Computed values

Ba2Au4InBi3 in #115 by r2SCAN+rVV10 -> average interband dielectric loss factor ε″ over the 800–2500 nm band 28
tetragonal spinel LiZnNbO4 in P4322 by r2SCAN -> electric field gradient Vzz at Li 0.062 ×10²¹ V/m², quadrupole asymmetry parameter for lithium 0.80, magnitude of e²qQ/h at the Li site 0.060 MHz, highest nuclear quadrupole resonance frequency of lithium 0.033 MHz, electric field gradient Vzz at Zn 0.85 ×10²¹ V/m², quadrupole asymmetry parameter for zinc 0.42
CoSeO3·H2O in #14 by r2SCAN+U+rVV10 shifted to the HSE06 gap -> nb(589 nm) 1.76, index of refraction at 589 nm for light polarized 54° from the c-axis 1.86, index of refraction at 14° to the a-axis for a wavelength of 589 nm 1.92
RbK2PtO4 in #119 by r2SCAN -> magnitude of e²qQ/h at the O site 5.51 MHz, highest nuclear quadrupole resonance frequency of oxygen 1.65 MHz
Sr2CoScO5 in #4 by r2SCAN+U -> enthalpy of formation -2.80 eV atom⁻¹
SmIr2Si2 in #139 by r2SCAN -> unscreened free-electron (Drude) plasma energy 4.44 eV, minimum Drude plasma frequency over polarization directions 3.81 eV, lowest plasmon excitation energy 17.23 eV, solar-weighted absorptance of an optically thick sample 47 %, luminous transmittance T_lum for a 10 nm thin film 33 %, width of the photon-energy range with hyperbolic dispersion 0.00 eV
LaCuSe2 in P2/m by r2SCAN+rVV10 -> theoretical energy band gap 1.32 eV
C6H3O2NCl2 in #2 by r2SCAN+SOC -> spin splitting ΔEVB 0.00 meV, spin-splitting parameter α of the valence band 0.00 eV Å, CB spin splitting 0.00 meV, conduction-band spin-splitting coefficient α 0.00 eV Å
CaZnIn3 in #107 by r2SCAN -> magnitude of e²qQ/h at the Zn site 6.89 MHz, highest nuclear quadrupole resonance frequency of zinc 2.07 MHz
MgPd4Sn in C2/m by r2SCAN -> electron occupation of the 4d subshell per palladium atom 9.5, band center ε_4d − EF of occupied Pd states -2.82 eV, electron occupation of the 5s subshell per tin atom 1.4, band center ε_5s − EF of occupied Sn states -8.19 eV, electron occupation of the 5p subshell per tin atom 2.7, band center ε_5p − EF of occupied Sn states -4.02 eV
AuZn4Ga in #74 by r2SCAN -> electron occupation of the 4p subshell per gallium atom 3.2, band center ε_4p − EF of occupied Ga states -3.94 eV
Sc4Ni3Cu2 in C2/m by r2SCAN -> ħω_p 3.67 eV, root mean square (RMS) electron velocity on the Fermi surface 3.37 ×10⁵ m/s, λ × ρ0 13.4 ×10⁻¹⁶ Ω m², smallest intraband plasma frequency 3.23 eV, largest intraband plasma frequency 3.95 eV, resistivity–mean free path product along the best axis 11.4 ×10⁻¹⁶ Ω m²